Simulation summary

ordered Rb0.5K0.5YbP (P4mm) was studied in r2SCAN+rVV10, where its absolute value of the nuclear quadrupole coupling constant of potassium equals 1.80 MHz and its highest nuclear quadrupole resonance frequency of potassium equals 0.902 MHz. Within r²SCAN, Ca8Ir2Sn (C2) is found to have a compression modulus of 32 GPa. Within r²SCAN, Na3Sc2AlSe6 (C2/m) is found to have an absolute value of the nuclear quadrupole coupling constant of aluminum of 0.914 MHz and a highest nuclear quadrupole resonance frequency of aluminum of 0.271 MHz. Within r²SCAN, Y3Al4Ge2 (C2/m) is found to have a width of the energy range where the principal components of Re ε differ in sign of 0.00 eV and a mean ε2 over 800–2500 nm (interband only, no Drude term) of 23.